* reaction Ni(dmap)2* → Ni(CH3N(CH3)CH2C(CH3)O)(dmap)* + H* on Al-terminated Ni2Al3(10-11), dmap: 1-dimethylamino-2-propoxide: rev-vdW-DF2 (remark: this method puts whole depositions too far uphill; a bond is so stretched that an adsorbate may be little more than its pieces) reaction energy (each species adsorbed separately) 0.22 eV